First-principles data

formula	theory	remark	hole barrier [eV]
Tc3Ru/a-HfO2 stack	r²SCAN with HSE06 band edges	a learned potential made the glass; doubtful	3.702
SnTa on amorphous HfO2	r²SCAN with HSE06 band edges	a learned potential made the glass; doubtful	3.558